Calculated properties

With r2SCAN on HSE06 geometries, we obtain for a pair made of a missing gallium atom and sulfur on the nitrogen site in GaN (gallium mononitride) (charge 0, spin 1, about C1 symmetry, nucleus: Ga with 4 N at 1.93 to 1.96 Å, 1.93 Å from the atom with the most spin, the lower in isotropic coupling's size of 2 such) a quadrupole coupling eQVzz/h of ⁶⁹Ga of 11.1 MHz and a net spin on the atom (in its Voronoi cell) of -0.006 electrons.

With r2SCAN on PBEsol geometries, we obtain for substitutional Sc on the Au site at the 1/2⟨110⟩ 60° dislocation in Au (gold) (Fm-3m) (b = 1/2⟨110⟩, line direction ⟨110⟩, slip plane (111), defect spacing of 8.7 Å along the line) (remark: this method missed its lab check in other metals) a binding energy to the dislocation (positive if they attract) of 0.01 eV.

With r²SCAN, we obtain for an O atom (neighbours Ga at 1.79 Å (which has 4 O), Ga at 1.89 Å (5 O), In at 2.13 Å (6 O); 3.44 Å from the defect) at an O vacancy holding two H (charge 0; as two H on metals; the missing O was bonded to 1 In, 2 Ga and 1 Zn; nearest metals Ga at 1.7 Å, Zn at 1.8 Å, In at 2.2 Å, Ga at 3.1 Å and In at 3.7 Å) in non-crystalline In–Ga–Zn oxide with [In]:[Ga]:[Zn] = 2:1:1 (remark: not checked against measurements; a learned potential made the glass; with the core hole its sign may differ) an initial-state O 1s binding-energy shift (relative to its element's mean in the defect-free film) of -0.61 eV and an initial-state O 1s binding-energy shift (relative to the same atom without the defect) of -1.03 eV.

Calculations on a Cl atom (in BCl2; bonded to B; one of 2 alike) of reacted BCl3 (split into BCl2F (with F from the slab, with no bond to the surface) and Cl (on Al)) on AlN(10-10), with one F on each top Al and one H on each top N (coverage 1.08 per nm²) with r2SCAN+rVV10 (remark: other products may be lower) yield a bond length Cl-B of 1.73 Å and a height above the adsorbate-free surface's top heavy atom of 3.0 Å.

Calculations on a Si atom (bonded to 3 Cl and Si, and to O of the surface) of intact adsorbed Si2Cl6 on clean m-ZrO2(-111) (θ = 0.75 nm⁻²) with PBEsol ΔSCF on r2SCAN+rVV10 geometries (remark: its lab check passed, but had no case like this; at best metastable, as a reacted form is lower) yield a core-level Si 2p3/2 binding energy (from the vacuum level of the adsorbate-free surface, calibrated to one measured line) of 107.40 eV.

With PBEsol on r2SCAN geometries, we obtain for Ti migration by the vacancy mechanism in ZrB2 (P6/mmm) (on Zr's site, paired with a vacancy of Zr, rich limits set by the pure elements or spontaneous vacancies, ignoring other compounds) (remark: the same calculation in r2SCAN missed its lab check; may not be converged with the cell's size; diffusion in real samples may be far faster) an activation energy of diffusion with equilibrium vacancies (Zr-rich) of 11.63 eV and an activation energy of diffusion with equilibrium vacancies (B-rich) of 8.39 eV.

With RPBE on r2SCAN geometries, we obtain for one impact of a neutral 50 eV Ar atom on rearranged amorphous SiO2 with F (incident at 30° from the normal, on a line that passes 1.22 Å from F at the top and 0.88 Å from O 3.1 Å below the top, slab at 0 K, at the moment of the greatest force on the projectile) (remark: not checked against measurements; one trajectory, not a mean; a learned potential made the glass) a potential energy (relative to the slab at rest and the projectile far away) of 22.31 eV.

With LAK ΔSCF on r2SCAN geometries, we obtain for an O atom (neighbours Ga at 1.91 Å (which has 5 O), In at 2.04 Å (5 O), In at 2.07 Å (5 O); 3.92 Å from the defect) at an O vacancy (charge +2; the missing O was bonded to 3 In and 1 Ga; nearest metals Ga at 1.8 Å, In at 2.1 Å, In at 2.1 Å, In at 2.6 Å and Ga at 3.8 Å) in a-InGaO (In:Ga = 2:1) (remark: not checked against measurements; a learned potential made the glass; includes a lasting rearrangement of the glass; without the cell's charged background, about 0.2 eV higher per unit of positive charge) a core-level O 1s binding-energy shift (relative to its element's mean in the defect-free film) of -0.06 eV.

Calculations on the gas-phase dissociation FeCp(NH2) → FeCp + NH2 with CCSD(T)//ωB97X-D3(BJ) (remark: not checked against measurements; a ground state's spin is unsure) yield a bond dissociation energy at 0 K of 3.68 eV.

Calculations on an O atom (neighbours Ga at 1.79 Å (which has 4 O), Ga at 1.87 Å (5 O), Ga at 1.99 Å (6 O)) in amorphous-phase Ga2O3 (pristine, quenched model 6, 1 eV broadening, energies calibrated against the measured ZnO peak) with r2SCAN with a full core hole (remark: not checked against measurements; a learned potential made the glass) yield a peak cross-section of the O K-edge absorption (1st of 2 peaks) of 1.23 Mb and a peak cross-section of the O K-edge absorption (2nd of 2 peaks) of 0.91 Mb.

Calculations on a surface N atom (bonded to 5 Ti, and to Ti of the adsorbate; level with the adsorbate-free surface's top heavy atom) beside the adsorbed product of the step Ti(OiPr)4 → Ti(OiPr)3* + OiPr* on bare TiN(100) (coverage 0.86 per nm²) with r2SCAN on r2SCAN+rVV10 geometries (remark: not fully relaxed in its magnetic state; the product may have lower forms; the hole is probably overscreened in this small cell) yield a Bader charge of N (with the core hole, counting its charge) of -1.51 e.

Calculations on an O atom (bonded to 3 In and 1 Zn; 3.35 Å from the defect) at an O vacancy (charge +2; the missing O was bonded to 2 In and 1 Zn; nearest metals In at 2.4 Å, Zn at 2.6 Å, In at 2.8 Å, In at 3.0 Å and In at 3.1 Å) in amorphous In-Zn oxide (In:Zn = 2:1) with r²SCAN (remark: not checked against measurements; a learned potential made the glass; without the cell's charged background, about 0.2 eV higher per unit of positive charge; with the core hole its sign may differ) yield an initial-state O 1s binding-energy shift (relative to its element's mean in the defect-free film) of 0.21 eV and an initial-state O 1s binding-energy shift (relative to the same atom without the defect) of 0.02 eV.

Calculations on Pd5/Rh(111) (lowest-energy geometry found, no chemical reaction with the support) with RPBE (remark: the same calculation in r2SCAN+rVV10 missed its lab check; this method wrongly makes the bulk metal magnetic) yield an energy per atom relative to the bulk metal of 0.14 eV.

Calculations on reacted HfCl4 (turned into Cl4H2HfS (with H2S from the slab, on S and Zn)) on cubic (zinc-blende) ZnS(110) with a 1:1 H2S:top-layer Zn ratio, one third of the H2S split to SH + H (θ = 0.82 nm⁻²) with r2SCAN on r2SCAN+rVV10 geometries (remark: the surface is metastable, as it has a lower form; other products may be lower) yield a shift of the vacuum level by the adsorbate (relative to the adsorbate-free surface) of 0.75 eV.

Calculations on a Zn atom (bonded to 4 O; 3.30 Å from the defect) at an O vacancy holding one H (charge +1; as H on metal; the missing O was bonded to 3 In and 2 Zn; nearest metals Zn at 1.9 Å, In at 2.1 Å, In at 2.5 Å, In at 2.7 Å and Zn at 2.7 Å) in amorphous In-Zn oxide (In:Zn = 1:2) with HSE06 on r2SCAN geometries (remark: such values missed their lab check; a learned potential made the glass) yield a quadrupole coupling C_Q of ⁶⁷Zn of -9.1 MHz.

With HSE06, we obtain for a pair made of an interstitial hydrogen atom and magnesium on the aluminum site in θ-aluminium oxide (C2/m) (charge -1, spin 1/2, on the Al site with 6 O at a mean 1.93 Å, about C1 symmetry, nucleus: O with 3 Al at 1.77 to 1.87 Å, 2.26 Å from the atom with the most spin) (remark: this charge is never the stable one) a principal ¹⁷O hyperfine value (smallest in size) of -27.9 MHz, a principal ¹⁷O hyperfine value (middle in size) of -27.9 MHz, a principal ¹⁷O hyperfine value (largest in size) of -44.6 MHz and a core-polarization part of the isotropic ¹⁷O hyperfine coupling of 3.77 MHz.

With r2SCAN molecular dynamics, we obtain for a recoiling N atom in Si3N4 (β-Si3N4 structure, on a threefold axis, bonded to 3 Si, 182-atom cell at 0 K, kicked along [-0.73 0.22 0.51 1], 40° from pointing at a bonded neighbour, on a line that passes 0.4 Å from the Si atom 4.3 Å ahead) (remark: not checked against measurements; may depend on what counts as a vacant site) a threshold displacement energy (for a Frenkel pair, not necessarily of the struck atom) of 31.1 eV.

With ωB97M-V//ωB97X-D3(BJ), we obtain for the gas-phase reaction MoO2I2 + CH3CH(CH3)OH → MoO2(CH3CH(CH3)O)I + HI (remark: this method missed its lab check on activation energies) an activation enthalpy at 298 K (from separated reactants, singlet path) of 29.2 kJ/mol.

Calculations on vanadium (V, which isn't a vacancy) on Si's site next to interstitial F in 4H-SiC (P63mc) (4H polytype, charge -2, spin 1, on the hexagonal site of Si, about Cs symmetry, nucleus: Si with 4 C at 1.82 to 1.90 Å, 3.11 Å from the atom with the most spin, mean of 2 alike) with HSE06 (remark: the isotropic part lacks core polarization) yield a principal ²⁹Si hyperfine value (smallest in size) of -10.9 MHz, a principal ²⁹Si hyperfine value (middle in size) of -11.0 MHz and a principal ²⁹Si hyperfine value (largest in size) of -13.1 MHz.

Calculations on B on Si's site next to P on Si's site in Si2N2O (Cmc21) (charge +1, spin 1/2, about C1 symmetry, nucleus: Si with 1 O at 1.61 Å and 3 N at 1.70 to 1.82 Å, 1.82 Å from the atom with the most spin) with HSE06 (remark: not fully relaxed; the isotropic part lacks core polarization) yield an isotropic ²⁹Si hyperfine coupling a of 24.5 MHz and an axial ²⁹Si hyperfine coupling b (A∥ = a + 2b) of 0.34 MHz.

With DD-r2SCAN, we obtain for a pair made of a substitutional tellurium impurity and a substitutional arsenic impurity in Si (elemental silicon) (most favourable atomic arrangement for each defect charge) (remark: the pair may not be bound) a lowest principal value of the elastic dipole (positive if it expands the crystal) (charge +2, Fermi level at the valence band top) of 8.1 eV, a middle principal value of the elastic dipole (positive if it expands the crystal) (charge +2, Fermi level at the valence band top) of 8.1 eV and a highest principal value of the elastic dipole (positive if it expands the crystal) (charge +2, Fermi level at the valence band top) of 16.2 eV.

Calculations on a substrate-free Hf0.5Zr0.5O2 film with a thickness of 6 cation layers, cut parallel to the (111) plane of the polar Pca21 crystal (polar axis c, Hf and Zr in alternate planes, 1×2 cell, with 2 × (OH⁻ added on the positive face and H⁺ added on the negative face), doped with 1 Si for Hf per 91 Å² cell, dopants in the middle layers) with r2SCAN+rVV10 (remark: not checked against measurements) yield a solution energy (taking up α-cristobalite and giving off monoclinic HfO2) of 2.238 eV per Si.

With r2SCAN with semicore states, we obtain for a Ga atom (bonded to 5 O at 1.82 to 2.03 Å) in a-GaZnO (Ga:Zn = 2:1) (pristine structure from quench run 3) (remark: such values missed their lab check; a learned potential made the glass) a quadrupole coupling C_Q of ⁷¹Ga of -13.7 MHz.

With rev-vdW-DF2 with HSE06 band edges, we obtain for tantalum on the silicon site in Si2CN4 (silicon carbodiimide nitride) (Aea2) (atoms exchanged with reservoirs of the pure elements) (remark: not checked against measurements) a formation energy with Fermi level in mid gap of 2.14 eV and a most stable charge with Fermi level in mid gap of 1 e.